First-principles data

With DFT (r2SCAN), we obtain for ScZr2Zn6 [P6/mmm] a DOS(EF) of 0.56 per eV per atom.